Computed values

PBEsol gives InAuO [Cmme, orthorhombic] a V/N of 19.7 Å³ per atom.
PET-OMat-S (machine-learned potential) predicts that olivine lithium iron(II) arsenate [Pnma, orthorhombic] (remark: not the ground state) has a V/N of 11.7 Å³ per atom.
r²SCAN gives Pb3SiC2 [P3m1, trigonal] (at 0.5 GPa) a V/N of 20.4 Å³ per atom.
PET-OMat-S (machine-learned potential) predicts that Sn3Ge2Si [Imm2, orthorhombic] has a V/N of 29.1 Å³ per atom.